[r²SCAN+rVV10] SnSe7 [P1]: density ρ = 5.22 g/cc, energy relative to the most stable decomposition products = 32 meV/atom, cohesive energy Ec = 2.93 eV per atom, electronic density of states at the Fermi level N(EF) = 0.07 per eV per atom
[r²SCAN+U] LiBa4MnWTeO12 [Cm]: density ρ = 6.84 g/cc, energy relative to the most stable decomposition products = 9 meV/atom
[DFT-r2SCAN] Fe3Ni4Zn [P4/mmm]: density ρ = 8.56 g/cc, energy relative to the most stable decomposition products = 27 meV/atom, cohesive energy Ec = 4.38 eV per atom, electronic density of states at the Fermi level N(EF) = 0.52 per eV per atom
[DFT-r2SCAN] TmB18C3 [C2/c]: density ρ = 4.02 g/cc, energy relative to the most stable decomposition products = -27 meV/atom